Q: What does Boltzmann equation in PET-MAD, on a structure that the potential relaxed and DFT didn't give for TlTaSe3 (Pnma, no. 62) (temperature: 300)?
A: The average κL at 300 K (MLIP, BTE) is 0.59 W/(m·K), the lattice thermal conductivity along the most conductive direction at 300 K from the Boltzmann transport equation with a machine-learned potential is 1.28 W/(m·K), the min. principal κL (300 K, BTE, MLIP) is 0.24 W/(m·K), the MLIP-based Boltzmann-transport lattice thermal conductivity anisotropy (highest/lowest direction) at 300 K is 5.26, the directionally averaged lattice thermal conductivity κL of the isotopically pure crystal at 300 K from the phonon BTE with an ML potential is 0.60 W/(m·K) and the average phonon linewidth-to-frequency ratio at 300 K from the Boltzmann transport equation with a machine-learned interatomic potential is 6.73 %.

Q: What does Boltzmann equation in PET-OMat, on a structure that the potential relaxed and DFT didn't give for MgGaVO5H2 (C2/m, no. 12) (temperature: 300)?
A: The average κL at 300 K (MLIP, BTE) is 8.21 W/(m·K), the lattice thermal conductivity along the most conductive direction at 300 K from the Boltzmann transport equation with a machine-learned potential is 14.77 W/(m·K), the min. principal κL (300 K, BTE, MLIP) is 3.87 W/(m·K), the MLIP-based Boltzmann-transport lattice thermal conductivity anisotropy (highest/lowest direction) at 300 K is 3.82, the directionally averaged lattice thermal conductivity κL of the isotopically pure crystal at 300 K from the phonon BTE with an ML potential is 8.27 W/(m·K) and the average phonon linewidth-to-frequency ratio at 300 K from the Boltzmann transport equation with a machine-learned interatomic potential is 4.59 %.

Task: estimate the Boltzmann equation in PET-MAD, on a structure that the potential relaxed and DFT didn't result for Cs3Cu2AuP2 (C2/m, no. 12) (temperature: 300).
Answer: average κL at 300 K (MLIP, BTE) 0.51 W/(m·K), lattice thermal conductivity along the most conductive direction at 300 K from the Boltzmann transport equation with a machine-learned potential 0.56 W/(m·K), min. principal κL (300 K, BTE, MLIP) 0.47 W/(m·K), MLIP-based Boltzmann-transport lattice thermal conductivity anisotropy (highest/lowest direction) at 300 K 1.19, directionally averaged lattice thermal conductivity κL of the isotopically pure crystal at 300 K from the phonon BTE with an ML potential 0.51 W/(m·K) and average phonon linewidth-to-frequency ratio at 300 K from the Boltzmann transport equation with a machine-learned interatomic potential 7.10 %

Q: What does Boltzmann equation in PET-MAD, on a structure that the potential relaxed and DFT didn't give for Pt2TeS (P4_22_12, no. 94) (temperature: 300)?
A: The average κL at 300 K (MLIP, BTE) is 1.39 W/(m·K), the directionally averaged lattice thermal conductivity κL of the isotopically pure crystal at 300 K from the phonon BTE with an ML potential is 1.40 W/(m·K), the average phonon linewidth-to-frequency ratio at 300 K from the Boltzmann transport equation with a machine-learned interatomic potential is 1.21 %, the κC/(κP + κC) at 300 K (phonon BTE, ML potential) is 15.33 %, the τ_4ph⁻¹/τ_tot⁻¹ for heat-carrying phonons at T = 300 K (machine-learned potential, Boltzmann equation) is 5.6 % and the phonon mean free path at 50% cumulative lattice thermal conductivity at 300 K (BTE, machine-learning potential) is 29.6 nm.

Task: estimate the Boltzmann equation in PET-MAD, on a structure that the potential relaxed and DFT didn't result for KBa4Mg2Re2H15 (P-3m1, no. 164) (temperature: 300).
Answer: average κL at 300 K (MLIP, BTE) 2.42 W/(m·K), lattice thermal conductivity along the most conductive direction at 300 K from the Boltzmann transport equation with a machine-learned potential 2.71 W/(m·K), min. principal κL (300 K, BTE, MLIP) 1.82 W/(m·K), MLIP-based Boltzmann-transport lattice thermal conductivity anisotropy (highest/lowest direction) at 300 K 1.49, directionally averaged lattice thermal conductivity κL of the isotopically pure crystal at 300 K from the phonon BTE with an ML potential 2.48 W/(m·K) and average phonon linewidth-to-frequency ratio at 300 K from the Boltzmann transport equation with a machine-learned interatomic potential 4.55 %

Task: estimate the Boltzmann equation in PET-MAD, on a structure that the potential relaxed and DFT didn't result for Rb2Hg3Se2S2 (Pbcn, no. 60) (temperature: 300).
Answer: average κL at 300 K (MLIP, BTE) 0.39 W/(m·K), lattice thermal conductivity along the most conductive direction at 300 K from the Boltzmann transport equation with a machine-learned potential 0.45 W/(m·K), min. principal κL (300 K, BTE, MLIP) 0.32 W/(m·K), MLIP-based Boltzmann-transport lattice thermal conductivity anisotropy (highest/lowest direction) at 300 K 1.40, directionally averaged lattice thermal conductivity κL of the isotopically pure crystal at 300 K from the phonon BTE with an ML potential 0.40 W/(m·K) and average phonon linewidth-to-frequency ratio at 300 K from the Boltzmann transport equation with a machine-learned interatomic potential 6.46 %

Task: estimate the Boltzmann equation in PET-MAD, on a structure that the potential relaxed and DFT didn't result for LaTiTaO6 (P6_322, no. 182) (temperature: 300).
Answer: average κL at 300 K (MLIP, BTE) 2.38 W/(m·K), lattice thermal conductivity along the most conductive direction at 300 K from the Boltzmann transport equation with a machine-learned potential 2.51 W/(m·K), min. principal κL (300 K, BTE, MLIP) 2.13 W/(m·K), MLIP-based Boltzmann-transport lattice thermal conductivity anisotropy (highest/lowest direction) at 300 K 1.18, directionally averaged lattice thermal conductivity κL of the isotopically pure crystal at 300 K from the phonon BTE with an ML potential 2.40 W/(m·K) and average phonon linewidth-to-frequency ratio at 300 K from the Boltzmann transport equation with a machine-learned interatomic potential 4.42 %

Q: What does Boltzmann equation in PET-MAD, on a structure that the potential relaxed and DFT didn't give for Lu7BiMo4O24 (P2, no. 3) (temperature: 300)?
A: The average κL at 300 K (MLIP, BTE) is 1.63 W/(m·K), the directionally averaged lattice thermal conductivity κL of the isotopically pure crystal at 300 K from the phonon BTE with an ML potential is 1.63 W/(m·K), the average phonon linewidth-to-frequency ratio at 300 K from the Boltzmann transport equation with a machine-learned interatomic potential is 3.67 %, the κC/(κP + κC) at 300 K (phonon BTE, ML potential) is 34.54 %, the τ_4ph⁻¹/τ_tot⁻¹ for heat-carrying phonons at T = 300 K (machine-learned potential, Boltzmann equation) is 10.6 % and the phonon mean free path at 50% cumulative lattice thermal conductivity at 300 K (BTE, machine-learning potential) is 11.1 nm.

Task: estimate the Boltzmann equation in PET-MAD, on a structure that the potential relaxed and DFT didn't result for YPS (Pnma) (temperature: 300).
Answer: average κL at 300 K (MLIP, BTE) 6.02 W/(m·K), lattice thermal conductivity along the most conductive direction at 300 K from the Boltzmann transport equation with a machine-learned potential 8.53 W/(m·K), min. principal κL (300 K, BTE, MLIP) 3.39 W/(m·K), MLIP-based Boltzmann-transport lattice thermal conductivity anisotropy (highest/lowest direction) at 300 K 2.51, directionally averaged lattice thermal conductivity κL of the isotopically pure crystal at 300 K from the phonon BTE with an ML potential 6.05 W/(m·K) and average phonon linewidth-to-frequency ratio at 300 K from the Boltzmann transport equation with a machine-learned interatomic potential 1.01 %

Task: estimate the Boltzmann equation in PET-MAD, on a structure that the potential relaxed and DFT didn't result for LaFe3IrSb12 (R-3, no. 148) (temperature: 300).
Answer: average κL at 300 K (MLIP, BTE) 1.68 W/(m·K), lattice thermal conductivity along the most conductive direction at 300 K from the Boltzmann transport equation with a machine-learned potential 1.91 W/(m·K), min. principal κL (300 K, BTE, MLIP) 1.56 W/(m·K), MLIP-based Boltzmann-transport lattice thermal conductivity anisotropy (highest/lowest direction) at 300 K 1.22, directionally averaged lattice thermal conductivity κL of the isotopically pure crystal at 300 K from the phonon BTE with an ML potential 1.68 W/(m·K) and average phonon linewidth-to-frequency ratio at 300 K from the Boltzmann transport equation with a machine-learned interatomic potential 1.40 %

Task: estimate the Boltzmann equation in PET-MAD, on a structure that the potential relaxed and DFT didn't result for AgZn2Pd2AuO6 (Cm) (temperature: 300).
Answer: average κL at 300 K (MLIP, BTE) 7.72 W/(m·K), lattice thermal conductivity along the most conductive direction at 300 K from the Boltzmann transport equation with a machine-learned potential 14.38 W/(m·K), min. principal κL (300 K, BTE, MLIP) 4.24 W/(m·K), MLIP-based Boltzmann-transport lattice thermal conductivity anisotropy (highest/lowest direction) at 300 K 3.39, directionally averaged lattice thermal conductivity κL of the isotopically pure crystal at 300 K from the phonon BTE with an ML potential 7.94 W/(m·K) and average phonon linewidth-to-frequency ratio at 300 K from the Boltzmann transport equation with a machine-learned interatomic potential 1.49 %

Q: What does Boltzmann equation in PET-OMat, on a structure that the potential relaxed and DFT didn't give for nickel stannate (R-3, no. 148) (temperature: 300)?
A: The average κL at 300 K (MLIP, BTE) is 10.97 W/(m·K), the lattice thermal conductivity along the most conductive direction at 300 K from the Boltzmann transport equation with a machine-learned potential is 11.25 W/(m·K), the min. principal κL (300 K, BTE, MLIP) is 10.83 W/(m·K), the MLIP-based Boltzmann-transport lattice thermal conductivity anisotropy (highest/lowest direction) at 300 K is 1.04, the directionally averaged lattice thermal conductivity κL of the isotopically pure crystal at 300 K from the phonon BTE with an ML potential is 11.18 W/(m·K) and the average phonon linewidth-to-frequency ratio at 300 K from the Boltzmann transport equation with a machine-learned interatomic potential is 1.61 %.

Q: What does Boltzmann equation in PET-MAD, on a structure that the potential relaxed and DFT didn't give for AuAlO2 (P6_3/mmc, no. 194) (temperature: 300)?
A: The average κL at 300 K (MLIP, BTE) is 43.98 W/(m·K), the lattice thermal conductivity along the most conductive direction at 300 K from the Boltzmann transport equation with a machine-learned potential is 45.05 W/(m·K), the min. principal κL (300 K, BTE, MLIP) is 41.82 W/(m·K), the MLIP-based Boltzmann-transport lattice thermal conductivity anisotropy (highest/lowest direction) at 300 K is 1.08, the directionally averaged lattice thermal conductivity κL of the isotopically pure crystal at 300 K from the phonon BTE with an ML potential is 44.01 W/(m·K) and the average phonon linewidth-to-frequency ratio at 300 K from the Boltzmann transport equation with a machine-learned interatomic potential is 0.75 %.

Task: estimate the Boltzmann equation in PET-MAD, on a structure that the potential relaxed and DFT didn't result for LiAgIn2Te4 (I-4, no. 82) (temperature: 300).
Answer: average κL at 300 K (MLIP, BTE) 2.74 W/(m·K), lattice thermal conductivity along the most conductive direction at 300 K from the Boltzmann transport equation with a machine-learned potential 2.76 W/(m·K), min. principal κL (300 K, BTE, MLIP) 2.71 W/(m·K), MLIP-based Boltzmann-transport lattice thermal conductivity anisotropy (highest/lowest direction) at 300 K 1.02, directionally averaged lattice thermal conductivity κL of the isotopically pure crystal at 300 K from the phonon BTE with an ML potential 2.76 W/(m·K) and average phonon linewidth-to-frequency ratio at 300 K from the Boltzmann transport equation with a machine-learned interatomic potential 2.14 %

Q: What does Boltzmann equation in PET-MAD, on a structure that the potential relaxed and DFT didn't give for InSiSb (Imm2, no. 44) (temperature: 300)?
A: The average κL at 300 K (MLIP, BTE) is 12.80 W/(m·K), the lattice thermal conductivity along the most conductive direction at 300 K from the Boltzmann transport equation with a machine-learned potential is 16.07 W/(m·K), the min. principal κL (300 K, BTE, MLIP) is 10.24 W/(m·K), the MLIP-based Boltzmann-transport lattice thermal conductivity anisotropy (highest/lowest direction) at 300 K is 1.57, the directionally averaged lattice thermal conductivity κL of the isotopically pure crystal at 300 K from the phonon BTE with an ML potential is 12.94 W/(m·K) and the average phonon linewidth-to-frequency ratio at 300 K from the Boltzmann transport equation with a machine-learned interatomic potential is 0.60 %.

Task: estimate the Boltzmann equation in PET-MAD, on a structure that the potential relaxed and DFT didn't result for gallium antimonate (Cmmm, no. 65) (temperature: 300).
Answer: average κL at 300 K (MLIP, BTE) 30.44 W/(m·K), lattice thermal conductivity along the most conductive direction at 300 K from the Boltzmann transport equation with a machine-learned potential 42.31 W/(m·K), min. principal κL (300 K, BTE, MLIP) 17.96 W/(m·K), MLIP-based Boltzmann-transport lattice thermal conductivity anisotropy (highest/lowest direction) at 300 K 2.36, directionally averaged lattice thermal conductivity κL of the isotopically pure crystal at 300 K from the phonon BTE with an ML potential 30.85 W/(m·K) and average phonon linewidth-to-frequency ratio at 300 K from the Boltzmann transport equation with a machine-learned interatomic potential 0.97 %